{"formula": "C10H10Br2Cl4N2O2U", "sg": "C2/m", "xc": "r2SCAN + spin-orbit coupling", "hole-band spin splitting [meV]": 0.00, "valence-band spin-splitting coefficient α [eV Å]": 0.00, "SOC-induced conduction-band spin splitting [meV]": 0.00, "spin-splitting parameter α of the conduction band [eV Å]": 0.00}
{"formula": "ytterbium copper molybdenum oxide (YbCu2Mo3O12)", "sg": "No. 11", "xc": "r2SCAN+U", "DOS at the Fermi level [per eV per atom]": 0.37}